At the DFT-PBEsol level, Sc$_{3}$ZrTi$_{2}$Co$_{6}$ [Cmmm, orthorhombic] shows an E$_{mix}$ (ref. ScTiCo$_{2}$ and ScZrCo$_{2}$, both P4/mmm) of 9.345 meV atom⁻¹, a Poisson's ratio ν$_{H}$ in the Hill approximation of 0.311, a longitudinal acoustic velocity (polycrystalline average) of 5.824 km/s, a polycrystalline transverse sound velocity of 3.052 km/s and a Debye characteristic temperature from elastic data of 419.7 K.